- GaAl$_5$Ag$_6$O$_{12}$ (P$\bar{3}$1m): RPBE (remark: doubtful: it includes the strain energy of another functional's geometry) formation energy per atom -1.6 eV per atom